Computed values

r2SCAN run on amorphous InGaZnO4 (cooled at 270 K/ps), In atom (bonded to 6 O; 3.85 Å from the defect) at an O vacancy holding one H (charge -1; as H on metal; the missing O was bonded to 1 In and 3 Zn; nearest metals In at 1.6 Å, In at 1.8 Å, Zn at 2.0 Å, Zn at 3.6 Å and In at 3.9 Å) (remark: not checked against measurements; a learned potential made the glass; metals trap two of the electrons, and in HSE06 such forms are almost never as stable as charge +1; includes a lasting rearrangement of the glass; without the cell's charged background, about 0.2 eV higher per unit of positive charge; with the core hole its sign may differ) finished: initial-state In 1s binding-energy shift (relative to its element's mean in the defect-free film) = -0.19 eV, initial-state In 1s binding-energy shift (relative to the same atom without the defect) = 0.04 eV